Simulation summary

HSE06 predicts that CoPt8(110) surface (I4/mmm) (film 11.7 angstroms in thickness) has a magnetic moment of 0.6 μB per atom.
rVV10 gives Mg3O4Zn(100) surface (P4/nmm) (film 6.0 angstroms in thickness) an ionization energy of 4.8 eV.
PBEsol gives phosphorus incorporated on the oxygen sublattice (P_O) (site 2 of 3) in MgO (Ibam) (1 out of 24) a net spin moment of the cell of 1 μB and a largest spin moment on one atom of 0.395 μB.
MS0 predicts that a neutral magnesium vacancy (V_Mg) (13-fold site) in Mg2RhZr (P4mm) (supercell of 32 atoms) has a density of states within about 0.4 eV of the Fermi level of 0.660 states/eV per atom.
BEEF-vdW predicts that Ag2AsBaSbSr (Imm2) has a density of states within about 0.4 eV of the Fermi level of 0.092 states/eV per atom.
r²SCAN+rVV10 predicts that iron incorporated on the nickel sublattice (Fe_Ni) in MgNi2P2 (I4/mmm) (1 out of 10) has a density of states within about 0.4 eV of the Fermi level of 0.441 states/eV per atom.
r²SCAN+rVV10 predicts that Ga4MoRh5(110) surface (P4/mmm) (film 8.1 angstroms in thickness) has a density of states within about 0.2 eV of the Fermi level of 0.597 states/eV per atom.
mBEEF gives a neutral strontium-on-calcium antisite (Sr_Ca) in CaPtSr (F-43m) (48-site supercell, all Δμ = 0 relative to the elemental phases) (remark: doubtful: it includes the strain energy of another functional's geometry) a formation energy of 0.1 eV.
PBEsol gives Al5CoNi (Cm) a density of states within about 0.4 eV of the Fermi level of 0.486 states/eV per atom, a spin polarisation near the Fermi level of -9.51 % and a largest spin moment on one atom of 0.534 μB.
rVV10 gives As substituting for Se (site 2 of 3) in In4Se3S (P-6m2) (1 in 18) (remark: doubtful) a net spin moment of the cell of 0.141 μB and a largest spin moment on one atom of 0.036 μB.
HSE06 predicts that carbon incorporated on the arsenic sublattice (C_As) in As2GeTe4 (R-3m) (1 out of 8) (remark: doubtful: it includes the strain energy of another functional's geometry) has a substitution energy of 3.6 eV.
HSE06 predicts that a neutral germanium-on-titanium antisite (Ge_Ti) (site 1 of 3) in GeO8Ti3 (P2) (supercell of 24 atoms) has a mean outward shift of the defect site's first shell of neighbours of -0.039 Å and a largest shift of a host atom of 0.051 Å.